Calculated properties

When an O vacancy (charge +1; the missing O was bonded to 4 In; nearest metals In at 2.2 Å, In at 2.3 Å, In at 2.5 Å, In at 2.5 Å and Ga at 3.5 Å) in low-density amorphous InGaZnO4 (5.53 g/cm³) is calculated with LAK on r2SCAN geometries (remark: not checked against measurements; a learned potential made the glass; this form is never the stable one in HSE06), the second-moment width √M2 of the full In, Ga and H ESR hyperfine envelope is 236.6 mT, the overall ESR hyperfine broadening from In, Ga and H nuclei (standard deviation σ, single dominant nucleus excluded) is 153.8 mT and the participation ratio P of the spin distribution (~170-atom cell, whole cell = 1) is 0.063.